1. Si₃₉C₄₁ [P4̄2m]: HSE06 calculated bandgap 2.07 eV